{"formula": "amorphous In-Ga-Zn oxide (In:Ga:Zn = 4:1:1)", "case": "In atom (bonded to 4 O and 1 H; to 5 O without the defect; 2.14 Å from the defect) at an O vacancy holding two H (charge +2; as one H on metal and a hydroxyl; the missing O was bonded to 3 In; nearest metals In at 2.1 Å, In at 2.1 Å, In at 2.2 Å, In at 3.0 Å and In at 3.5 Å)", "xc": "r2SCAN meta-GGA", "remark": "such values missed their lab check, which had only other elements; a learned potential made the glass; the structure isn't a minimum in HSE06", "C_Q(¹¹⁵In) [MHz]": 404, "EFG asymmetry parameter η": 0.12}
{"formula": "AlN (0001) face with adsorbed fluorine (F/top-layer Al atomic ratio = 0.75)", "case": "C atom (in CH3; bonded to 3 H, and to Al of the surface) of reacted GaMe3 (split into C2H6Ga (on Al and F) and CH3 (on Al)), coverage 1.00 per nm²", "xc": "HSE06 ΔSCF on r2SCAN+rVV10 geometries", "remark": "not checked against measurements; the slab has an unscreened polarization field; other products may be lower", "chemical shift ΔEb of the C 1s core level relative to C with 3 H and one Ga as bonded neighbours in an isolated Ga(CH3)3 molecule [eV]": -1.03}
{"formula": "the gas-phase reaction Hf(CH3O)(MeCp)2(CH3) + cyclo[CH2SiH2CH2SiH2] → Hf(CH2SiH2CH2SiH2(cyclo[CHCHCHCHC(CH3)]))(CH3O)(MeCp)(CH3)", "case": "second reactant: a molecular model of a carbosilane ring of two Si; surface modeled: a low-k organosilicate", "xc": "ωB97M-V//ωB97X-D3(BJ)", "remark": "another of the model's groups binds in the highest saddle, which may lie too low", "Eckart-barrier tunneling enhancement factor at the highest saddle point at 100 °C": 1, "Eckart-barrier tunneling enhancement factor at the highest saddle point at 200 °C": 1, "Eckart-barrier tunneling enhancement factor at the highest saddle point at 300 °C": 1, "Eckart-barrier tunneling enhancement factor at the highest saddle point at 400 °C": 1}
{"formula": "a-InGaZnO₄ with OH coverage of 6.9 nm⁻²", "case": "C atom (in C8H20N2OTa; bonded to 3 H and C; one of 5 alike) of the adsorbed product of the step O-Ta(NtBu)(NEt2)2* + H2O → O-Ta(NtBu)(NEt2)(OH)* + HNEt2 (earlier: Ta(NtBu)(NEt2)3 binds at O-H and loses NEt2 as HNEt2), coverage 0.86 per nm²", "xc": "PBEsol ΔSCF on r2SCAN+rVV10 geometries", "remark": "not checked against measurements; one small patch, and a learned potential made the glass; the surface is metastable, as it has a lower form; the product may have lower forms", "core-level C 1s binding-energy shift (relative to C bonded to 3 H and C in gaseous Ta(NtBu)(NEt2)3, C-C 1.53 Å) [eV]": -0.68}
{"formula": "amorphous Ga-Zn oxide (Ga:Zn = 1:5)", "case": "Zn atom (bonded to 4 O; 2.97 Å from the defect) at interstitial H (charge -1; as a hydroxyl; nearest metals Zn at 2.3 Å, Zn at 2.3 Å, Ga at 2.4 Å, Zn at 2.4 Å and Zn at 2.6 Å)", "xc": "LAK on r2SCAN geometries", "remark": "such values missed their lab check; a learned potential made the glass; it may ionize in a larger cell; metals trap two of the electrons, and in HSE06 such forms are almost never as stable as charge +1", "zinc-67 quadrupolar coupling C_Q [MHz]": -18.6}
{"formula": "N,H-codoped polar orthorhombic ZrO₂ (Pca2_1) with N on 1.56% and H on 1.56% of the anion sites", "case": "stress-free, Zr32O62NH cell", "xc": "r2SCAN+rVV10", "effective number of nearest neighbors of Zr": 6.8, "average bond distance of Zr to its bonded neighbors [Å]": 2.147, "effective number of nearest neighbors of O": 3.4, "average bond distance of O to its bonded neighbors [Å]": 2.145, "effective number of nearest neighbors of N": 3.9, "average bond distance of N to its bonded neighbors [Å]": 2.140}
{"formula": "Al substituted at the Ta position in non-crystalline Ta₅₀C₂₅N₂₅", "case": "mean over sites", "xc": "r2SCAN meta-GGA", "remark": "not checked against measurements; a learned potential made the glass; some hops end in hardly any well; only 1 site gave a value; sites were chosen for an easy hop of the host's atom", "activation energy offset from tantalum self-diffusion by vacancy hopping (migration energy difference minus vacancy binding energy) [eV]": -1.88}
{"formula": "reaction Al(CH3CH(CH2)CH3)2(CH3)* → Al(CH3CH(CH2)CH3)2* + CH3* on Al-terminated D023-ZrAl3(110)", "xc": "harmonic transition-state theory on rev-vdW-DF2", "remark": "this method missed its lab check on barriers", "decadic logarithm of the forward rate coefficient in s⁻¹ at 200 °C": 12.6, "decadic logarithm of the forward rate coefficient in s⁻¹ at 300 °C": 12.6, "decadic logarithm of the forward rate coefficient in s⁻¹ at 400 °C": 12.7, "log10(k_rev/s⁻¹) at 300 °C, per site at unit coverages": 10.3, "log10 of the probability of reaction per surface impingement from the gas at 300 °C": 0.0}